First-principles data

Task: estimate the rev-vdW-DF2 result for rhodium atom replacing molybdenum in a free-standing 2H-MoS2 monolayer (remark: such values missed their lab check).
Answer: (+1/+2) defect level above the top of the valence band -0.45 eV, (+1/+2) defect level below the bottom of the conduction band 2.18 eV, (+2/+1) transition level referenced to vacuum -6.61 eV, (0/+1) defect level above the top of the valence band 0.60 eV, (0/+1) defect level below the bottom of the conduction band 1.13 eV and (+1/0) transition level referenced to vacuum -5.56 eV

Q: What does HSE06 give for an Al_C center in diamond (carbon) (remark: the host's gap may be too narrow; not checked against measurements)?
A: The (0/+1) defect level above the top of the valence band is 0.17 eV, the (0/+1) defect level below the bottom of the conduction band is 5.13 eV, the (−1/0) defect level above the top of the valence band is 0.93 eV and the (−1/0) defect level below the bottom of the conduction band is 4.37 eV.

Task: estimate the r²SCAN with HSE06 band edges result for S on O's site in B-Nb2O5 [C2/c] (on the 8f site with 2 Nb neighbours at a mean 1.94 Å) (remark: the host's gap is unsure).
Answer: (0/+4) defect level above the top of the valence band 2.55 eV and (0/+4) defect level below the bottom of the conduction band 1.52 eV

Q: What does DD-RSH-CAM give for an In_Nb center in ferroelectric lithium niobate [R3c] (remark: a charge may not be stable; the carriers may be the host's own)?
A: The (+3/+4) defect level above the top of the valence band is 1.85 eV and the (+3/+4) defect level below the bottom of the conduction band is 4.44 eV.

Task: estimate the r²SCAN with HSE06 band edges result for a C_O center in magnesium oxide (remark: an unsure finite-size correction; the host's gap may be too narrow).
Answer: (+1/+4) defect level above the top of the valence band 1.56 eV and (+1/+4) defect level below the bottom of the conduction band 4.98 eV

Q: What does HSE06 give for N on O's site in amorphous InGaZnO4 (at an O site originally bonded to Ga at 1.86 Å, In at 2.17 Å, Zn at 2.18 Å, Zn at 2.19 Å) (remark: a learned potential made the glass; not checked against measurements, and a related check on crystals missed; one site in one model)?
A: The (−1/+1) defect level above the top of the valence band is 2.04 eV.

Task: estimate the HSE06 result for Mo on Ti's site in Pb2ZrTiO6 [R3m] (remark: a charge may not be stable; less sure for a partly filled d or f shell; the carriers may be the host's own; the host's gap is unsure).
Answer: (−2/−1) defect level above the top of the valence band 2.94 eV and (−2/−1) defect level below the bottom of the conduction band 0.99 eV

Q: What does r²SCAN give for interstitial O in amorphous In-Ga-Zn oxide (In:Ga:Zn = 5:1:3) (at a site where it rests at charge 0 as a peroxide ion, with O bonded to In at 2.15 Å, In at 2.15 Å, Ga at 2.33 Å, and O bonded to Ga at 1.91 Å, In at 2.51 Å) (remark: a learned potential made the glass; not checked against measurements, and a related check on crystals missed; one site in one model)?
A: The (−2/0) defect level above the top of the valence band is 0.60 eV.

Q: What does HSE06 give for a Cl_i center in alpha-tellurium dioxide (remark: a lower state may be missing; the host's gap may be too narrow; this method missed its lab check)?
A: The (−1/+1) defect level above the top of the valence band is 1.43 eV and the (−1/+1) defect level below the bottom of the conduction band is 2.78 eV.

Task: estimate the HSE06 + a hydrogenic model with r²SCAN's band mass result for a C_P center in gallium phosphide (remark: not checked against measurements).
Answer: (−1/0) defect level above the top of the valence band 0.06 eV and (−1/0) defect level below the bottom of the conduction band 2.20 eV
Experiment gives GaP (F-43m) a defect level above the valence band of 0.054 eV (for C, acceptor). Experiment gives GaP (zincblende, F-43m) a defect level above the valence band of 0.0543 eV (for C, shallow acceptor, P site).

Task: estimate the r²SCAN result for a Ta_Hf center in orthorhombic hafnia [Pca21] (in its lowest form at each charge) (remark: not checked against measurements).
Answer: (0/+1) defect level above the top of the valence band 3.95 eV, pressure dependence of the (+1/0) level above EV, d(ET − EV)/dP 10 meV/GPa and pressure dependence of the (+1/0) level depth below EC, d(EC − ET)/dP 1 meV/GPa

Task: estimate the r²SCAN+rVV10 with HSE06 band edges result for a Ta_i center in 2H-tungsten diselenide (remark: a lower state may be missing; spin-orbit coupling matters here, and is left out; less sure for a partly filled d or f shell).
Answer: (0/+2) defect level above the top of the valence band 1.03 eV and (0/+2) defect level below the bottom of the conduction band 0.47 eV